| compound | symmetry | case | method | remark | result |
|---|---|---|---|---|---|
| Sb₃TeSe | P2/m | - | DFT-r2SCAN | - | D_calc 6.216 g/cm^3; mean nearest-neighbor separation 2.908 angstrom; unit-cell parameter a 7.263 angstrom; unit cell dimension b 4.161 angstrom; c lattice constant 10.55 angstrom; conventional-cell β 106.6 degrees |
| (112̄0) RuV₂ surface | P3̄m1 | film thickness 10.3 Å | PET-OMat-S (machine-learned potential) | - | surface energy γ 2.65 J/m² |
| Ti₂CPb | C2/m | - | HSE12s | - | cell volume per atom 15.4 A^3/atom |
| Ga₄P₃As | Cc | neutral interstitial H atom (Hᵢ), 32-site supercell | DFT-r2SCAN | - | maximum displacement of a host atom from its unrelaxed position 0.518 angstrom |
| gallium mononitride | - | (110)-oriented film, t ≈ 8 Å, outermost Ga atoms replaced with In | vdW-DF3-opt1 | - | density of states N(E) averaged over approximately EF ± 0.2 eV 0.156 states/eV per atom |
| KTeOF3 | P21 | Bi substituting for Te, 1 in 4 | rev-vdW-DF2 | - | total magnetization of the cell 1.001 μB; largest local spin magnetic moment μ_spin 0.712 μB |
| GaZnFe₄ | C2/m | - | DFT-r2SCAN | - | closest atom–atom distance 2.458 angstrom |
| (110) SnCu₂SSe₂ surface | Cmc2₁ | film thickness 5.9 Å | DFT-PBEsol | - | surface energy γ 0.35 J/m² |
| Al₂WTa₅C₄ | P3̄m1 | - | HSE12 | - | density of states N(E) averaged over approximately EF ± 0.4 eV 0.230 states/eV per atom |
| Co3NiSi2 | Pmn21 | neutral Co-on-Si antisite (next to 7 Co and 3 Ni), 24-atom cell, from the pure elements | DFT-r2SCAN | - | ΔEf 1.52 eV |
| Bi₄InAg₃Sr₂ | C222 | - | DFT-r2SCAN | - | density of states N(E) averaged over approximately EF ± 0.4 eV 0.258 states/eV per atom |
| MnCo5 | P4/mmm | - | DFT-PBEsol | doubtful; without LO-TO splitting | highest-frequency Γ mode without LO–TO splitting 271 1/cm |